Calculated properties

Within RPBE//rev-vdW-DF2, CF3CHO adsorbed on Ir(211) (remark: the same calculation in rev-vdW-DF2 missed its lab check on binding energies) is found to have a harmonic free energy of adsorption at 10 Pa (200 °C) of 0.36 eV, a harmonic free energy of adsorption at 10 Pa (300 °C) of 0.64 eV and a harmonic free energy of adsorption at 10 Pa (400 °C) of 0.92 eV. Within rev-vdW-DF2//r²SCAN+rVV10, Cl2 adsorbed on fluorinated monoclinic HfO2(-111), with 18.3 F per nm² (coverage 0.76 per nm², intact) (remark: not checked against measurements; the surface is metastable, as it has a lower form) is found to have an adsorption energy (negative if bound) of -0.27 eV. Within DFT (PBEsol), an S atom in an interstitial site of the asymmetric 70° (10 -6 -4 1)/(8 -6 -2 -9) GB in hcp Ru (rank 1 among 76 sites, lowest MLIP energy first, solute density 0.99 nm⁻²) (remark: not checked against measurements) is found to have a segregation energy from its most stable site in bulk Ru (negative if bound) of -3.03 eV. The initial uptake of bis(ethylcyclopentadienyl)ruthenium after the inhibitor 3-hexyne (100 Pa; a full layer wherever it stays) on bare Co(0001) surface versus a methylated amorphous SiO2 surface used to model SiOCH, with 2.8 Si-CH3 and 1.4 OH per nm² (P_prec = 10 Pa) was studied in transition-state theory on rev-vdW-DF2//r²SCAN+rVV10 (no better than guessing on published processes) (remark: this method missed its lab check on sticking probabilities; first steps on ideal surfaces, not a film's selectivity; one patch of a glass that a learned potential made; the slab may have a lower form; this approach missed its lab check on selectivity; uptake on Co(0001) is rough; uptake on SiOCH may be too high), where its log10 of the uptake rate on Co(0001) over that on SiOCH (250 °C) equals -1.1 and its log10 of the uptake rate on Co(0001) over that on SiOCH (350 °C) equals -1.6. atomic N adsorbed on bare θ-TaN(0001), ending in Ta (coverage 1.12 per nm²) was studied in vdW-DF2 (remark: the surface is metastable, as it has a lower form), where its shortest bond from adsorbate N to surface Ta equals 2.06 Å. Within DFT (r2SCAN), Ni2Zr (Fd-3m) (crystal structure from r2SCAN) (remark: the lattice has imaginary phonons at 295 K in one or more functionals) is found to have a ballistic conductance per area (across the (001) plane) of 0.670 ×10¹⁵ S/m², a ballistic conductance per area (across the (110) plane) of 0.704 ×10¹⁵ S/m² and a ballistic conductance per area (across the (111) plane) of 0.716 ×10¹⁵ S/m². indium interstitial in amorphous InGaZnO4 (midgap Fermi level) was studied in DFT (r2SCAN) (remark: not checked against measurements; a learned potential made the glass), where its most stable charge state equals 3 e. aniline adsorbed on bare wurtzite ZnO(10-10) (molecular adsorbate, areal density 0.75 nm⁻²) was studied in ωB97M-V//r²SCAN+rVV10, where its adsorption energy (negative if bound) equals -1.92 eV. Within rev-vdW-DF2, the reaction Ir(Cp)* → Ir(cyclo[CCHCHCHCH])* + H* on Si-terminated IrSi(011) (axes b < a < c) (remark: this method missed its lab check) is found to have an activation barrier from the adsorbed reactant of 1.57 eV. The reaction O-[C3H9Si]* + MoCp2H2 → O-MoH(C5H5)2* + [C3H9Si]H (MoCp2H2 = bis(cyclopentadienyl)dihydridomolybdenum) at a full inhibitor layer of (dimethylamino)trimethylsilane (bound by SiMe3(NMe2) + H* → SiC3H9* + C2H7N; 2.7 per nm²) on a-Al2O3 with a surface OH coverage of 7.2 per nm² (slab cell with a surface area of 1.11 nm²) was studied in HSE06-D3(BJ)//r²SCAN+rVV10 (remark: not checked against measurements; from a constrained structure, not a true saddle; one patch of a glass that a learned potential made; the slab has a lower form), where its transition-state energy (relative to the separated reactants) equals 2.92 eV and its activation barrier (from the adsorbed state) equals 3.66 eV. the gas-phase dissociative electron attachment e⁻ + Ge(OH)(OiPr) → Ge(OiPr)⁻ + OH was studied in r²SCAN-D4//ωB97X-D3(BJ) (remark: not checked against measurements), where its thermochemical threshold energy at 0 K equals 3.60 eV. silicon in place of an titanium atom in amorphous Ti47N33O20 (site-averaged) was studied in PBEsol on r²SCAN geometries (remark: not checked against measurements; a learned potential made the glass; sites were chosen for an easy hop of the host's atom), where its barrier to hop into a neighbouring Ti vacancy equals 0.79 eV. AgScSn (P-62m) (crystal structure from r2SCAN) was studied in DFT (PBEsol), where its mean Fermi velocity equals 3.40 ×10⁵ m/s. Within vdW-DF2, butanal adsorbed on bare TiN(100) (molecular adsorbate, areal density 0.86 nm⁻²) is found to have a shortest bond from adsorbate O to surface Ti of 1.85 Å. A vacancy–hydrogen defect pair (v_O–H_i) in monoclinic gallia (3-fold Ga-coordinated O site, mean distance 1.91 Å, total magnetic moment 1 μB for q = +2 and 0 μB for q = +1, metastable configuration for q = +1) was studied in HSE06 + one-dimensional multiphonon theory (remark: one charge is never the lowest (negative U); the pair isn't bound at some charges; the host also self-traps holes; the repulsion is overstated; such values missed their lab check badly, and real capture can be far faster), where its direct multiphonon capture cross-section at 300 K (hole capture at charge +1) equals 2.5e-22 cm², its direct multiphonon capture cross-section at 150 K (hole capture at charge +1) equals 2.6e-24 cm², its direct multiphonon capture cross-section at 450 K (hole capture at charge +1) equals 3e-21 cm², its direct multiphonon capture coefficient at 300 K (hole capture at charge +1) equals 1.5e-15 cm³/s and its activation energy of the capture cross-section near 300 K (hole capture at charge +1) equals 0.17 eV. Within optB88-vdW//rev-vdW-DF2, SiH3CH3(a) → SiH2CH3(a) + H(a) on the Cu(111) facet (remark: the same calculation in rev-vdW-DF2 missed its lab check) is found to have an activation barrier from the adsorbed reactant of 0.09 eV and an energy of the transition state relative to the gas-phase reactant of -0.21 eV.